We ran LAK on r2SCAN geometries on an O atom (bonded to 1 In and 2 Zn; 2.94 Å from the defect) at interstitial H (charge -1; as H on metal; nearest metals Zn at 1.7 Å, In at 1.9 Å, In at 3.4 Å, Zn at 3.5 Å and Ga at 3.5 Å) in a-InGaZnO₄ (low density, 4.75 g/cc) (remark: such values missed their lab check; a learned potential made the glass; usually not the lowest form at this charge; includes a lasting rearrangement of the glass) and found that its ¹⁷O C_Q is 4.54 MHz.

We ran HSE06 on r2SCAN geometries on an O atom (bonded to 1 Ga and 2 Zn; 3.37 Å from the defect) at an O vacancy (charge 0; the missing O was bonded to 2 Ga and 1 Zn; nearest metals Ga at 1.5 Å, Ga at 1.8 Å, Ga at 3.2 Å, Zn at 3.3 Å and Zn at 3.4 Å) in a-In–Ga–Zn–O with cation ratio In:Ga:Zn = 1:1:2 (remark: such values missed their lab check; a learned potential made the glass; includes a lasting rearrangement of the glass) and found that its ¹⁷O C_Q is 4.23 MHz.

When an O atom (bonded to 1 In and 2 Zn; 2.94 Å from the defect) at interstitial H (charge +1; as a hydroxyl; nearest metals In at 2.6 Å, Zn at 2.6 Å, In at 2.7 Å, In at 2.9 Å and In at 3.0 Å) in amorphous In-Zn oxide (In:Zn = 1:1) is calculated with HSE06 on r2SCAN geometries (remark: such values missed their lab check; a learned potential made the glass; includes a lasting rearrangement of the glass), the ¹⁷O C_Q is 4.80 MHz.

We ran DFT-r2SCAN on an O atom (bonded to 1 In, 2 Ga and 1 Zn; 3.59 Å from the defect) at interstitial H (charge -1; as H on metal; nearest metals Zn at 1.6 Å, Zn at 1.7 Å, In at 2.6 Å, Ga at 2.9 Å and Zn at 3.2 Å) in amorphous In-Ga-Zn oxide (In:Ga:Zn = 2:1:1) (remark: such values missed their lab check; a learned potential made the glass; usually not the lowest form at this charge; includes a lasting rearrangement of the glass) and found that its ¹⁷O C_Q is -3.14 MHz and its EFG asymmetry parameter η is 0.59.

When an O atom (bonded to 3 In and 1 Zn; 2.64 Å from the defect) (the lower in coupling of 2 such) at an O vacancy holding one H (charge +1; as H on metal; the missing O was bonded to 3 In and 1 Ga; nearest metals Ga at 1.8 Å, In at 2.2 Å, In at 2.3 Å, In at 2.3 Å and In at 3.4 Å) in a-In–Ga–Zn–O with cation ratio In:Ga:Zn = 5:1:3 is calculated with DFT-r2SCAN (remark: such values missed their lab check; a learned potential made the glass), the ¹⁷O C_Q is -3.00 MHz and the EFG asymmetry parameter η is 0.77.

We ran LAK on r2SCAN geometries on an O atom (bonded to 2 In and 1 Ga; 2.69 Å from the defect) at an O vacancy holding two H (charge 0; as two H on metals; the missing O was bonded to 4 In; nearest metals In at 2.2 Å, In at 2.2 Å, In at 2.2 Å, In at 2.3 Å and In at 3.7 Å) in a-In–Ga–Zn–O with cation ratio In:Ga:Zn = 4:1:1 (remark: such values missed their lab check; a learned potential made the glass; includes a lasting rearrangement of the glass) and found that its ¹⁷O C_Q is 4.43 MHz.